Computed values

With r2SCAN, we obtain for AuCu4Mg (space group F-43m) a Cu 3d partial density of states at the Fermi level per eV per Cu atom of 0.10 and an Au 5d partial density of states at the Fermi level per eV per Au atom of 0.070.